Calculated properties

Formula, System, Functional, Remark, Result
non-crystalline In–Ga–Zn oxide with [In]:[Ga]:[Zn] = 3:2:1, "O atom (bonded to 3 In and 1 Ga; 3.46 Å from the defect) at an O vacancy (charge +2; the missing O was bonded to 2 In and 2 Ga; nearest metals In at 2.2 Å, Ga at 2.2 Å, Ga at 2.3 Å, In at 2.4 Å and In at 3.0 Å)", HSE06 on r2SCAN geometries, such values missed their lab check; a learned potential made the glass; includes a lasting rearrangement of the glass, quadrupole coupling C_Q of ¹⁷O -1.43 MHz
amorphous InGaZnO4 (cooled at 270 K/ps), "O atom (bonded to 1 In, 1 Ga and 2 Zn at 1.89 to 2.15 Å), defect-free, quenched sample 7", r²SCAN, such values missed their lab check; a learned potential made the glass, quadrupole coupling C_Q of ¹⁷O -3.37 MHz; field-gradient asymmetry η 0.81
non-crystalline In–Ga–Zn oxide with [In]:[Ga]:[Zn] = 1:1:4, "O atom (bonded to 1 Ga and 3 Zn at 1.85 to 2.10 Å) (the higher in coupling of 2 such), pristine structure from quench run 1", r²SCAN, such values missed their lab check; a learned potential made the glass, quadrupole coupling C_Q of ¹⁷O 2.33 MHz; field-gradient asymmetry η 0.56
amorphous In-Ga-Zn oxide (In:Ga:Zn = 2:2:1), "O atom (bonded to 2 In and 1 Ga; 2.60 Å from the defect) at interstitial H (charge -1; as H on metal; nearest metals In at 1.9 Å, In at 2.0 Å, Zn at 2.5 Å, Ga at 2.7 Å and Zn at 3.1 Å)", r²SCAN, such values missed their lab check; a learned potential made the glass; usually not the lowest form at this charge; includes a lasting rearrangement of the glass, quadrupole coupling C_Q of ¹⁷O 4.98 MHz; field-gradient asymmetry η 0.61
amorphous oxide of Ga and Zn in the atomic ratio 1:5, "O atom (bonded to 2 Ga and 1 Zn at 1.83 to 2.13 Å), pristine structure from quench run 1", LAK on r2SCAN geometries, "such values missed their lab check; a learned potential made the glass; the sign means little, as η is near 1", quadrupole coupling C_Q of ¹⁷O -5.08 MHz
amorphous In-Ga-Zn oxide (In:Ga:Zn = 1:3:6), "O atom (bonded to 1 Ga and 3 Zn; 3.78 Å from the defect) at interstitial H (charge +1; as a hydroxyl; nearest metals Zn at 2.4 Å, Ga at 2.4 Å, Ga at 2.5 Å, Ga at 2.5 Å and Zn at 2.6 Å)", LAK on r2SCAN geometries, such values missed their lab check; a learned potential made the glass; includes a lasting rearrangement of the glass, quadrupole coupling C_Q of ¹⁷O 2.57 MHz
non-crystalline In–Ga–Zn oxide with [In]:[Ga]:[Zn] = 1:3:2, "O atom (bonded to 2 Ga and 1 Zn at 1.87 to 1.96 Å), pristine structure from quench run 2", r²SCAN, such values missed their lab check; a learned potential made the glass, quadrupole coupling C_Q of ¹⁷O 5.40 MHz; field-gradient asymmetry η 0.66
amorphous oxide of In and Ga in the atomic ratio 3:1, "O atom (bonded to 3 In; 2.79 Å from the defect) at an O vacancy holding two H (charge +2; as one H on metal and a hydroxyl; the missing O was bonded to 2 In and 2 Ga; nearest metals Ga at 2.0 Å, In at 2.2 Å, Ga at 2.2 Å, In at 2.7 Å and Ga at 3.4 Å)", LAK on r2SCAN geometries, such values missed their lab check; a learned potential made the glass, quadrupole coupling C_Q of ¹⁷O 4.85 MHz
amorphous In-Ga-Zn oxide (In:Ga:Zn = 3:1:2), "O atom (bonded to 2 In and 2 Zn at 1.94 to 2.16 Å), defect-free, quenched sample 5", LAK on r2SCAN geometries, such values missed their lab check; a learned potential made the glass, quadrupole coupling C_Q of ¹⁷O -1.68 MHz
am-In2O3, "O atom (bonded to 4 In; 3.23 Å from the defect) at interstitial H (charge -1; as a hydroxyl; nearest metals In at 2.6 Å, In at 2.7 Å, In at 2.8 Å, In at 2.9 Å and In at 3.0 Å)", r²SCAN, "such values missed their lab check; a learned potential made the glass; metals trap two of the electrons, and in HSE06 such forms are almost never as stable as charge +1; includes a lasting rearrangement of the glass", quadrupole coupling C_Q of ¹⁷O 3.53 MHz; field-gradient asymmetry η 0.58
amorphous oxide of In and Ga in the atomic ratio 2:1, "O atom (bonded to 3 In and 1 Ga; 2.48 Å from the defect) at interstitial H (charge -1; as a hydroxyl; nearest metals In at 2.5 Å, Ga at 2.5 Å, In at 2.6 Å, In at 2.6 Å and In at 2.9 Å)", r²SCAN, "such values missed their lab check; a learned potential made the glass; it may ionize in a larger cell; metals trap two of the electrons, and in HSE06 such forms are almost never as stable as charge +1; includes a lasting rearrangement of the glass", quadrupole coupling C_Q of ¹⁷O 2.46 MHz; field-gradient asymmetry η 0.53
non-crystalline In–Ga–Zn oxide with [In]:[Ga]:[Zn] = 3:1:1, "O atom (bonded to 2 In, 1 Ga and 1 Zn; 3.46 Å from the defect) at an O vacancy (charge 0; the missing O was bonded to 2 In and 2 Zn; nearest metals In at 1.7 Å, Zn at 2.1 Å, In at 2.2 Å, Zn at 2.6 Å and Ga at 3.2 Å)", r²SCAN, such values missed their lab check; a learned potential made the glass, quadrupole coupling C_Q of ¹⁷O -2.40 MHz; field-gradient asymmetry η 0.60
amorphous oxide of In and Zn in the atomic ratio 1:3, "O atom (bonded to 1 In and 3 Zn at 2.04 to 2.12 Å), pristine structure from quench run 3", r²SCAN, such values missed their lab check; a learned potential made the glass, quadrupole coupling C_Q of ¹⁷O -2.32 MHz; field-gradient asymmetry η 0.32
amorphous In-Ga-Zn oxide (In:Ga:Zn = 2:1:2), "O atom (bonded to 2 In and 1 Zn; 3.53 Å from the defect) at interstitial H (charge -1; as a hydroxyl; nearest metals Zn at 2.6 Å, In at 2.7 Å, In at 2.7 Å, In at 2.8 Å and Zn at 3.0 Å)", LAK on r2SCAN geometries, "such values missed their lab check; a learned potential made the glass; metals trap two of the electrons, and in HSE06 such forms are almost never as stable as charge +1; includes a lasting rearrangement of the glass; the sign means little, as η is near 1", quadrupole coupling C_Q of ¹⁷O -4.67 MHz
amorphous In-Ga-Zn oxide (In:Ga:Zn = 10:1:1), "O atom (bonded to 4 In; 3.03 Å from the defect) at interstitial H (charge -1; as a hydroxyl; nearest metals Zn at 2.3 Å, Ga at 2.4 Å, In at 2.6 Å, In at 2.6 Å and In at 2.9 Å)", LAK on r2SCAN geometries, "such values missed their lab check; a learned potential made the glass; it may ionize in a larger cell; metals trap two of the electrons, and in HSE06 such forms are almost never as stable as charge +1; includes a lasting rearrangement of the glass", quadrupole coupling C_Q of ¹⁷O 1.85 MHz
non-crystalline In–Ga–Zn oxide with [In]:[Ga]:[Zn] = 2:1:1, "O atom (bonded to 3 In and 1 Zn; 2.67 Å from the defect) at interstitial H (charge -1; as H on metal; nearest metals Zn at 1.6 Å, In at 1.8 Å, In at 3.2 Å, In at 3.4 Å and Ga at 3.5 Å)", r²SCAN, such values missed their lab check; a learned potential made the glass; usually not the lowest form at this charge; includes a lasting rearrangement of the glass, quadrupole coupling C_Q of ¹⁷O 5.15 MHz; field-gradient asymmetry η 0.10
amorphous oxide of In and Zn in the atomic ratio 2:1, "O atom (bonded to 3 In and 1 Zn at 2.01 to 2.37 Å), pristine structure from quench run 1", LAK on r2SCAN geometries, such values missed their lab check; a learned potential made the glass, quadrupole coupling C_Q of ¹⁷O 1.53 MHz
non-crystalline In–Ga–Zn oxide with [In]:[Ga]:[Zn] = 5:1:6, "O atom (bonded to 1 In, 1 Ga and 2 Zn; 3.38 Å from the defect) at an O vacancy (charge +2; the missing O was bonded to 2 In and 2 Zn; nearest metals Zn at 2.3 Å, In at 2.4 Å, Zn at 2.5 Å, In at 2.6 Å and Zn at 3.0 Å)", LAK on r2SCAN geometries, "such values missed their lab check; a learned potential made the glass; the sign means little, as η is near 1", quadrupole coupling C_Q of ¹⁷O -2.13 MHz
amorphous In-Ga-Zn oxide (In:Ga:Zn = 1:2:1), "O atom (bonded to 1 In, 2 Ga and 1 Zn; 2.35 Å from the defect) at an O vacancy holding two H (charge 0; as two H on metals; the missing O was bonded to 1 Ga and 3 Zn; nearest metals Zn at 1.7 Å, Zn at 1.9 Å, Zn at 1.9 Å, Ga at 2.4 Å and In at 3.5 Å)", LAK on r2SCAN geometries, such values missed their lab check; a learned potential made the glass; includes a lasting rearrangement of the glass, quadrupole coupling C_Q of ¹⁷O -3.07 MHz
amorphous oxide of In and Ga in the atomic ratio 1:2, "O atom (bonded to 1 In and 2 Ga; 3.01 Å from the defect) at interstitial H (charge -1; as H on metal; nearest metals Ga at 1.5 Å, Ga at 2.1 Å, In at 2.8 Å, Ga at 2.8 Å and In at 2.9 Å)", HSE06 on r2SCAN geometries, such values missed their lab check; a learned potential made the glass; usually not the lowest form at this charge, quadrupole coupling C_Q of ¹⁷O 5.44 MHz
amorphous oxide of Ga and Zn in the atomic ratio 5:1, "O atom (bonded to 3 Ga; 3.23 Å from the defect) at interstitial H (charge +1; as a hydroxyl; nearest metals Ga at 2.5 Å, Ga at 2.5 Å, Zn at 2.6 Å, Zn at 2.9 Å and Ga at 3.1 Å)", LAK on r2SCAN geometries, such values missed their lab check; a learned potential made the glass, quadrupole coupling C_Q of ¹⁷O 4.43 MHz
amorphous oxide of In and Ga in the atomic ratio 1:5, "O atom (bonded to 2 In and 1 Ga; to 2 In and 2 Ga without the defect; 3.13 Å from the defect) at an O vacancy (charge +2; the missing O was bonded to 4 Ga; nearest metals Ga at 2.2 Å, Ga at 2.2 Å, Ga at 2.5 Å, Ga at 2.7 Å and Ga at 3.5 Å)", HSE06 on r2SCAN geometries, such values missed their lab check; a learned potential made the glass, quadrupole coupling C_Q of ¹⁷O 5.73 MHz
non-crystalline In–Ga–Zn oxide with [In]:[Ga]:[Zn] = 5:1:3, "O atom (bonded to 4 In; 3.46 Å from the defect) at interstitial H (charge -1; as a hydroxyl; nearest metals Zn at 2.4 Å, Zn at 2.4 Å, In at 2.7 Å, In at 2.7 Å and Ga at 2.7 Å)", HSE06 on r2SCAN geometries, "such values missed their lab check; a learned potential made the glass; it may ionize in a larger cell; metals trap two of the electrons, and in HSE06 such forms are almost never as stable as charge +1", quadrupole coupling C_Q of ¹⁷O 3.07 MHz
non-crystalline In–Ga–Zn oxide with [In]:[Ga]:[Zn] = 2:3:1, "O atom (bonded to 1 In and 2 Ga; to 2 In and 2 Ga without the defect; 2.32 Å from the defect) at an O vacancy holding one H (charge -1; as H on metal; the missing O was bonded to 2 In and 1 Ga; nearest metals Ga at 1.8 Å, In at 2.2 Å, In at 2.2 Å, Ga at 3.4 Å and In at 3.5 Å)", r²SCAN, "such values missed their lab check; a learned potential made the glass; it may ionize in a larger cell; metals trap two of the electrons, and in HSE06 such forms are almost never as stable as charge +1; includes a lasting rearrangement of the glass", quadrupole coupling C_Q of ¹⁷O 3.43 MHz; field-gradient asymmetry η 0.80
amorphous oxide of In and Zn in the atomic ratio 1:2, "O atom (bonded to 2 In and 2 Zn; 3.07 Å from the defect) (the higher in coupling of 2 such) at interstitial H (charge -1; as a hydroxyl; nearest metals Zn at 2.4 Å, In at 2.4 Å, In at 2.8 Å, Zn at 3.0 Å and In at 3.0 Å)", LAK on r2SCAN geometries, "such values missed their lab check; a learned potential made the glass; it may ionize in a larger cell; metals trap two of the electrons, and in HSE06 such forms are almost never as stable as charge +1", quadrupole coupling C_Q of ¹⁷O 2.31 MHz
am-Ga2O3, "O atom (bonded to 3 Ga; 2.75 Å from the defect) at interstitial H (charge +1; as a hydroxyl; nearest metals Ga at 2.4 Å, Ga at 2.5 Å, Ga at 3.0 Å, Ga at 3.3 Å and Ga at 3.4 Å)", HSE06 on r2SCAN geometries, "such values missed their lab check; a learned potential made the glass; the sign means little, as η is near 1", quadrupole coupling C_Q of ¹⁷O -5.06 MHz
non-crystalline In–Ga–Zn oxide with [In]:[Ga]:[Zn] = 2:1:3, "O atom (bonded to 2 In and 1 Ga; 1.95 Å from the defect) at interstitial H (charge +1; as a hydroxyl; nearest metals Zn at 2.5 Å, Zn at 2.5 Å, In at 2.7 Å, Zn at 2.7 Å and In at 3.0 Å)", HSE06 on r2SCAN geometries, such values missed their lab check; a learned potential made the glass, quadrupole coupling C_Q of ¹⁷O 4.84 MHz